WMoSeS2Te, sheet | HSE06@PBE | computed direct gap E_g,dir: 2.220 eV
calcium iodide (space group P63mc, #186), fixed CdI2 cell | HSE06@PBE | computed direct gap E_g,dir: 5.113 eV
In2AlSb3 (space group I-4m2, #119) | LDA | computed direct gap E_g,dir: 0.298 eV
Bi2SbAsSe3Te3, sheet | HSEsol | computed direct gap E_g,dir: 1.325 eV
In2GeSiO7 (space group Cm, #8) | rSCAN | computed direct gap E_g,dir: 3.159 eV
ZrSSe, sheet | LDA (VWN) | computed direct gap E_g,dir: 0.650 eV
1T-HfS2 (space group P-3m1), +2% biaxial strain in the (0001) plane | HSE06@PBE | computed direct gap E_g,dir: 2.809 eV
Ga2AlSb3 (space group Imm2, #44) | LDA (remark: doubtful: the gap is so narrow that the bands may be crossed or inverted) | computed direct gap E_g,dir: 0.039 eV
GeSi3O8 (space group Immm) | PBEsol+D3 | computed direct gap E_g,dir: 3.622 eV
rhombohedral CsGeBr3 (space group R3m), +2% biaxial strain in the (0001) plane | GW (G0W0 from PBE) | computed direct gap E_g,dir: 2.834 eV
Tl2Au2SnS4 (space group Ibam, #72) | HSEsol | computed direct gap E_g,dir: 1.973 eV
SnAl2GeO6 (space group R3, #146), +2.4% equibiaxial strain in (0001) | PBE0@PBE | computed direct gap E_g,dir: 3.421 eV
HfTiO4 (space group P-421m), +1% uniaxial strain along [100], other dimensions held | r²SCAN | computed direct gap E_g,dir: 2.805 eV
magnesium arsenide (space group Pn-3m, #224), +1.6% equibiaxial strain in (001) | r²SCAN | computed direct gap E_g,dir: 1.177 eV; vs observed: unstrained Mg3As2 (cubic, Ia-3): band gap = 2.6 eV
delafossite silver aluminum oxide (space group R-3m, #166), -3.6% uniaxial deformation along [0001] | PBE | computed direct gap E_g,dir: 2.864 eV
zinc-blende SiGe | PBEsol | computed direct gap E_g,dir: 1.576 eV